At the r²SCAN+rVV10 level, barium yttrium selenide (BaY$_{2}$Se$_{3}$) (space group P$\bar{3}$m1) shows an interband ε2 (0.5 eV) of 29, an interband ε2 (0.75 eV) of 19, an interband ε2 (1 eV) of 6.0, an interband ε2 (1.25 eV) of 3.0, an interband ε2 (1.5 eV) of 2.1 and an interband ε2 (2 eV) of 1.0.
According to DFT-r2SCAN, Rh$_{3}$PtIn$_{4}$ intermetallic (space group I4/mmm) has an interband ε2 (0.5 eV) of 38, an interband ε2 (0.75 eV) of 17, an interband ε2 (1 eV) of 14, an interband ε2 (1.25 eV) of 13, an interband ε2 (1.5 eV) of 12 and an interband ε2 (2 eV) of 12.
According to r²SCAN+rVV10, lanthanum indium antimonide (La$_{2}$InSb) (space group Cmcm) has an interband ε2 (0.5 eV) of 14, an interband ε2 (0.75 eV) of 13, an interband ε2 (1 eV) of 12, an interband ε2 (1.25 eV) of 13, an interband ε2 (1.5 eV) of 12 and an interband ε2 (2 eV) of 14.
At the DFT-r2SCAN level, nickel aluminum arsenide (Ni$_{7}$AlAs$_{2}$) (space group I4/mmm) shows an interband ε2 (0.5 eV) of 50, an interband ε2 (0.75 eV) of 39, an interband ε2 (1 eV) of 58, an interband ε2 (1.25 eV) of 44, an interband ε2 (1.5 eV) of 31 and an interband ε2 (2 eV) of 18.
At the DFT-r2SCAN level, Nb3AlC2 (space group P63/mmc) shows an interband ε2 (0.5 eV) of 40, an interband ε2 (0.75 eV) of 32, an interband ε2 (1 eV) of 30, an interband ε2 (1.25 eV) of 28, an interband ε2 (1.5 eV) of 31 and an interband ε2 (2 eV) of 34.
According to DFT-r2SCAN, YZr$_{2}$ intermetallic (space group Cmcm) has an interband ε2 (3 eV) of 15 and an interband ε2 (5 eV) of 5.4.
According to DFT-r2SCAN, strontium iridium germanide (SrIrGe) (space group P2$_{1}$3) has an interband ε2 (0.5 eV) of 55, an interband ε2 (0.75 eV) of 16, an interband ε2 (1 eV) of 11, an interband ε2 (1.25 eV) of 9.7, an interband ε2 (1.5 eV) of 12 and an interband ε2 (2 eV) of 19.
According to DFT-r2SCAN, LaScZn$_{2}$Al$_{2}$ intermetallic (space group P$\bar{3}$m1) has an interband ε2 (3 eV) of 14 and an interband ε2 (5 eV) of 9.2.